DFT results

Calculations on LuGaO<sub>3</sub> [C2/m] with DFT-PBE yield a harmonic average of the effective mass of holes over crystal directions of 2.422 m_0. Calculations on GeSi<sub>5</sub>N<sub>8</sub> [Pm] (-3.6% biaxial strain parallel to (001), zero out-of-plane strain) with vdW-DF-cx yield a harmonic average of the effective mass of holes over crystal directions of 1.229 m_0.